Calculated properties

We ran PBEsol on the (100) surface of BaFe<sub>2</sub>Se<sub>4</sub> (I4/m) (3.8 Å film) (remark: doubtful) and found that its surface energy is 0.3 J/m^2.

We ran PET-MAD-S 1.6 (machine-learned potential) on the (100) surface of Ti<sub>3</sub>MoN<sub>2</sub> (C2/m) (4.2 Å film) and found that its surface energy is 1.7 J/m^2.

When the (100) surface of LaPd2SbP (P4/nmm) (4.5 Å film) is calculated with PET-OMat-S (machine-learned potential), the surface energy is 0.7 J/m^2.

When the (100) surface of Hf<sub>2</sub>IrSi<sub>2</sub> (P4/mbm) (9.3 Å film) is calculated with r²SCAN, the surface energy is 2.2 J/m^2.

We ran HISS on the (0001) surface of Mg<sub>4</sub>In<sub>3</sub> (P6<sub>3</sub>/m) (7.9 Å film) (remark: doubtful: it includes the strain energy of another functional's geometry) and found that its surface energy is 0.4 J/m^2.

When the (001) surface of Sc2S3 (Fddd) (5.5 Å film) is calculated with HSE06, the surface energy is 0.6 J/m^2.

When the (110) surface of SrCa<sub>2</sub>Al (P4mm) (10.9 Å film) is calculated with rMS-RPBEl (remark: doubtful: it includes the strain energy of another functional's geometry), the surface energy is 0.5 J/m^2.

We ran N12 on the (10-10) surface of ThPtIn (P-62m) (13.0 Å film) (remark: doubtful: it includes the strain energy of another functional's geometry) and found that its surface energy is 1.6 J/m^2.

When the (100) surface of LaZr<sub>2</sub>Ga<sub>2</sub> (I4/mmm) (4.3 Å film) is calculated with HSE06 (remark: doubtful: it includes the strain energy of another functional's geometry), the surface energy is 1.5 J/m^2.

We ran PET-OMAD-S (machine-learned potential) on the (110) surface of Ag2CdSiS2Se2 (Fmm2) (8.5 Å film) and found that its surface energy is 0.7 J/m^2.

We ran PBEsol+SOC on the (100) surface of U2Ir2Sn (P4/mbm) (7.6 Å film) (remark: doubtful) and found that its surface energy is 2.0 J/m^2.

We ran r²SCAN+D4 on the (010) surface of ordered Ga<sub>0.2</sub>Al<sub>0.8</sub>P<sub>0.8</sub>As<sub>0.2</sub> (Cm) (7.8 Å film) (remark: doubtful: it includes the strain energy of another functional's geometry) and found that its surface energy is 1.1 J/m^2.

We ran PBEsol on the (010) surface of B<sub>4</sub>PAs<sub>2</sub>Sb (Cm) (3.4 Å film) and found that its surface energy is 1.2 J/m^2.

We ran PET-MAD-S 1.6 (machine-learned potential) on the (110) surface of V<sub>3</sub>SiC (Cmcm) (11.5 Å film) and found that its surface energy is 3.1 J/m^2.

When the (0001) surface of PtPd<sub>3</sub>Cu<sub>3</sub> (R-3) (8.7 Å film) is calculated with r²SCAN+D3(BJ) (remark: doubtful: it includes the strain energy of another functional's geometry), the surface energy is 2.1 J/m^2.

When the (110) surface of TaNb<sub>2</sub>W<sub>3</sub> (P4/mmm) (6.8 Å film) is calculated with r²SCAN+SOC, the surface energy is 3.1 J/m^2.

When the (101) surface of Co<sub>3</sub>Si (I4/mcm) (8.0 Å film) is calculated with HSE06 (remark: doubtful: it includes the strain energy of another functional's geometry), the surface energy is 1.4 J/m^2.

We ran vdW-DF-cx on the (100) surface of Sr2Ir2Si (C2/c) (9.6 Å film) (remark: doubtful: it includes the strain energy of another functional's geometry) and found that its surface energy is 1.4 J/m^2.

We ran PET-OMat-S (machine-learned potential) on the (010) surface of In<sub>3</sub>GaNAs<sub>3</sub> (Cm) (6.0 Å film) and found that its surface energy is 0.5 J/m^2.

We ran EAM (force field) on the (001) surface of CoPd<sub>2</sub>Ni<sub>5</sub> (Immm) (7.5 Å film) and found that its surface energy is 2.2 J/m^2.

When the (11-20) surface of ScAgTe<sub>2</sub> (R3m) (8.4 Å film) is calculated with r²SCAN+rVV10+SOC (remark: doubtful: it includes the strain energy of another functional's geometry), the surface energy is 0.5 J/m^2.

We ran HSE06 on the (311) surface of L12 TaCo3 (Pm-3m) (5.4 Å film) (remark: doubtful: it includes the strain energy of another functional's geometry) and found that its surface energy is 1.7 J/m^2.

When the (100) surface of BaMnP (P4/nmm) (9.4 Å film) is calculated with HSE03 (remark: doubtful: it includes the strain energy of another functional's geometry), the surface energy is 0.7 J/m^2.

When the (11-20) surface of LaPdAuAg (R3m) (6.9 Å film) is calculated with r²SCAN+SOC (remark: doubtful: it includes the strain energy of another functional's geometry), the surface energy is 1.1 J/m^2.

When the (10-10) surface of Nb<sub>2</sub>CuZn<sub>3</sub> (P6<sub>3</sub>/mmc) (4.3 Å film) is calculated with r²SCAN, the surface energy is 1.9 J/m^2.

When the (001) surface of Co<sub>5</sub>Pt<sub>6</sub>Ni (Immm) (11.3 Å film) is calculated with EAM (force field), the surface energy is 2.5 J/m^2.

When the (100) surface of IrPt8 (I4/mmm) (8.3 Å film) is calculated with r²SCAN+SOC, the surface energy is 2.1 J/m^2.

When the (110) surface of PdCu<sub>4</sub>Zn<sub>5</sub> (P4/mmm) (6.3 Å film) is calculated with r²SCAN (remark: doubtful: the cells may differ in a second way, such as a distortion that only some of them made, so their differences needn't come from the stated change), the surface energy is 1.3 J/m^2.

When the (101) surface of Fe<sub>5</sub>Ir (P4/mmm) (10.7 Å film) is calculated with r²SCAN+rVV10 (remark: doubtful: it includes the strain energy of another functional's geometry), the surface energy is 3.0 J/m^2.

When the (100) surface of Au6Ag2Zn3 (C2/m) (9.2 Å film) is calculated with HSE06 (remark: doubtful: it includes the strain energy of another functional's geometry), the surface energy is 1.0 J/m^2.

We ran HISS on the (100) surface of Pd<sub>3</sub>Au<sub>8</sub> (C2/m) (8.6 Å film) (remark: doubtful: it includes the strain energy of another functional's geometry) and found that its surface energy is 1.3 J/m^2.

When the (001) surface of V<sub>2</sub>WSi<sub>6</sub> (C222) (19.1 Å film) is calculated with PBEsol, the surface energy is 2.4 J/m^2.